{"formula": "Al4NP2As", "sg": "R3m", "xc": "MGGAC", "hole effective mass (harmonic mean over directions) [m₀]": 0.409}
{"formula": "ordered Na0.5Rb0.5O", "sg": "Imm2", "xc": "r²SCAN", "remark": "doubtful", "hole effective mass (harmonic mean over directions) [m₀]": 7.055}
{"formula": "RbMgCsF4", "sg": "I4mm", "xc": "LDA", "hole effective mass (harmonic mean over directions) [m₀]": 1.980}
{"formula": "PdHgF6", "sg": "R-3", "xc": "TASK", "remark": "doubtful", "hole effective mass (harmonic mean over directions) [m₀]": 3.132}
{"formula": "YAsO3", "sg": "R3m", "xc": "GGA-PBEsol", "hole effective mass (harmonic mean over directions) [m₀]": 2.280, "isotropic shear modulus μ (Hill approximation) [GPa]": 21.40, "E_VRH [GPa]": 58.48, "C11 [GPa]": 148.9, "C12 [GPa]": 98.55}
{"formula": "Sn2HfS3Se3", "sg": "P3m1", "xc": "r2SCAN+D3(BJ)-ATM", "hole effective mass (harmonic mean over directions) [m₀]": 0.347}
{"formula": "ScAlF6", "sg": "R-3", "xc": "OFR2", "remark": "doubtful", "hole effective mass (harmonic mean over directions) [m₀]": 9.292}
{"formula": "CaAl2Ga2O7", "sg": "P-1", "xc": "r²SCAN", "remark": "doubtful", "hole effective mass (harmonic mean over directions) [m₀]": 1.801}
{"formula": "Sn4SSe2Te", "sg": "R3m", "xc": "GGA-PBEsol", "remark": "doubtful: the gap is so narrow that the bands may be inverted", "hole effective mass (harmonic mean over directions) [m₀]": 0.153}
{"formula": "Hf2Ru3Sn", "sg": "P-3m1", "xc": "rev-vdW-DF2", "remark": "doubtful: the gap is so narrow that the bands may be inverted", "hole effective mass (harmonic mean over directions) [m₀]": 0.138}
{"formula": "Rb6Au2IBr3", "sg": "C2", "xc": "r²SCAN", "remark": "doubtful", "hole effective mass (harmonic mean over directions) [m₀]": 2.449}
{"formula": "Sr2PtH4", "sg": "I4/mmm", "xc": "vdW-DF3-opt1", "hole effective mass (harmonic mean over directions) [m₀]": 0.546, "isotropic shear modulus μ (Hill approximation) [GPa]": 26.86, "E_VRH [GPa]": 68.08, "C11 [GPa]": 92.99, "C12 [GPa]": 25.34}
{"formula": "CoNiVSi3", "sg": "I212121", "xc": "MVS", "remark": "doubtful: the gap is so narrow that the bands may be inverted", "hole effective mass (harmonic mean over directions) [m₀]": 0.399}
{"formula": "SrAcAlO4", "sg": "I4mm", "xc": "r2SCAN+D4", "remark": "doubtful", "hole effective mass (harmonic mean over directions) [m₀]": 1.933}
{"formula": "In3Ga2Tl2P7", "sg": "R3m", "xc": "r²SCAN", "hole effective mass (harmonic mean over directions) [m₀]": 0.101}
{"formula": "K2TlInI4", "sg": "P2/m", "xc": "GAM", "remark": "doubtful", "hole effective mass (harmonic mean over directions) [m₀]": 1.313}
{"formula": "Na2AcScSe4", "sg": "P2/m", "xc": "GGA-PBEsol", "hole effective mass (harmonic mean over directions) [m₀]": 0.444, "isotropic shear modulus μ (Hill approximation) [GPa]": 22.96, "E_VRH [GPa]": 57.49, "ν (Hill average)": 0.252, "polycrystalline longitudinal sound velocity [km s⁻¹]": 3.714}
{"formula": "Ag3AuC4N4S4", "sg": "Pm", "xc": "r²SCAN", "remark": "doubtful", "hole effective mass (harmonic mean over directions) [m₀]": 0.889}
{"formula": "Cs2NaRhCl6", "sg": "Fm-3m", "xc": "TASK", "remark": "doubtful", "hole effective mass (harmonic mean over directions) [m₀]": 3.980}
{"formula": "ordered ZrTa0.5Nb0.5O4F", "sg": "P2", "xc": "r²SCAN", "remark": "doubtful", "hole effective mass (harmonic mean over directions) [m₀]": 2.107}
{"formula": "Li2BeS2", "sg": "Ibam", "xc": "optB88-vdW", "remark": "doubtful", "hole effective mass (harmonic mean over directions) [m₀]": 0.869}
{"formula": "Cs3Li3As2", "sg": "R-3m", "xc": "GGA-PBEsol", "remark": "doubtful", "hole effective mass (harmonic mean over directions) [m₀]": 1.800}
{"formula": "Ge2BiInTe5", "sg": "Cm", "xc": "r²SCAN", "hole effective mass (harmonic mean over directions) [m₀]": 0.165}
{"formula": "Ga3AlAsSb2P", "sg": "Pm", "xc": "LDA", "remark": "doubtful", "hole effective mass (harmonic mean over directions) [m₀]": 0.269}